crystal, symmetry, case, functional, remark, ΔH_f [eV atom⁻¹], measured
ordered GaP0.8As0.2, #82, -, PBE+D3, -, -0.42, -
LaLuAl2O6, #44, -, DFT-LDA, -, -3.77, -
TaSi4C5, R3m, -, r2SCAN meta-GGA, doubtful: it includes the strain energy of another functional's geometry, -0.19, -
Pb2HfRuO6, #12, -, TPSS, doubtful: it includes the strain energy of another functional's geometry, -1.83, -
FeCoNi2B2, #42, -, DFT (PBE), doubtful: it includes the strain energy of another functional's geometry, -0.21, -
FeTaSe4, P-6m2, spins ferromagnetic, rVV10, -, -0.44, -
ordered Na0.25Li0.75H, #47, -, SevenNet-0+D3(BJ) (machine-learned potential), -, -0.40, -
NaTiO3, #99, -, r2SCAN meta-GGA, doubtful: it includes the strain energy of another functional's geometry, -2.39, -
TiNbSe4, #187, -, DFT (PBE), doubtful: it includes the strain energy of another functional's geometry, -0.94, -
RbRe2O6, #227, -, r2SCAN meta-GGA, doubtful: it includes the strain energy of another functional's geometry, -1.76, -
zinc-blende ZnS, F-43m, -, r2SCAN meta-GGA, doubtful: it includes the strain energy of another functional's geometry, -0.98, "formation enthalpy = -202.92 kJ/mol (sphalerite, 298.15 K)"
ordered Zr0.25Ti0.75Si0.5Ge0.5, #25, -, DFT-LDA, -, -0.55, -
Nb6AlSb, Pm-3, -, PET-OMAD-S (machine-learned potential), -, -0.26, -
Ag6STeCl2, #5, -, DFT (PBE), -, -0.20, -
BaSrCd4Si4, Cm, -, PBE+D3, doubtful: it includes the strain energy of another functional's geometry, -0.14, -
MnCuF4, #65, -, DFT (PBEsol), -, -1.94, -